DFT results

| Crystal | Space group | Case | Functional | Remark | Formation energy [eV] |
|---|---|---|---|---|---|
| Hf4BC3 | #221 | neutral hafnium-site vacancy (next to 2 B and 4 C), 32-atom supercell, referenced to the pure elements | DFT (r2SCAN) | - | 9.0 |
| WTi2SiC4 | Pm | neutral W vacancy (site 2 of 2), 32-atom cell, from the pure elements | hybrid DFT (HSE06) | doubtful: it includes the strain energy of another functional's geometry | 3.4 |
| Ga4Se3S | C2/m | neutral Se vacancy (site 2 of 3), 32-atom cell, from the pure elements | rVV10 | - | 2.7 |
| HfZr3Bi4 | Pmmn | neutral Zr vacancy (next to 6 Bi, 1 Hf and 3 Zr), 32-atom cell, from the pure elements | r2SCAN+SOC | doubtful: it includes the strain energy of another functional's geometry | 2.1 |
| Si5C | #36 | neutral silicon-site vacancy (site 5 of 5), in the carbon-rich limit, using a cell of 60 atoms | PET-MAD-S 1.6 (machine-learned potential) | - | 1.4 |
| Al16Ir7Ti6 | #225 | neutral titanium-site vacancy, 29-atom supercell, referenced to the pure elements | hybrid DFT (HSE06) | doubtful: it includes the strain energy of another functional's geometry | 2.8 |
| LiNaRb2Te2 | #115 | neutral lithium-site vacancy, 24-atom supercell, referenced to the pure elements | SevenNet-l3i5 (machine-learned potential) | - | 1.7 |
| PH4Br | #129 | neutral hydrogen-site vacancy, 48-atom supercell, referenced to the pure elements | vdW-DF-cx | doubtful: it includes the strain energy of another functional's geometry | 1.5 |
| MgMnO2 | C2/m | neutral Li interstitial, 32-atom cell, from the pure elements | r2SCAN+rVV10 | doubtful: it includes the strain energy of another functional's geometry | 3.5 |
| Ga7As4Sb3 | #8 | neutral gallium-site vacancy (site 3 of 7), 28-atom supercell, referenced to the pure elements | PET-OMat-S (machine-learned potential) | - | 2.5 |
| CdHg2Ti | #123 | neutral cadmium-site vacancy, 32-atom supercell, referenced to the pure elements | DFT (r2SCAN) | - | 0.7 |
| Nb4Hf2CN5 | #156 | neutral hafnium-site vacancy (next to 3 C and 3 N), 48-atom supercell, referenced to the pure elements | hybrid DFT (HSE06) | doubtful: it includes the strain energy of another functional's geometry | 4.5 |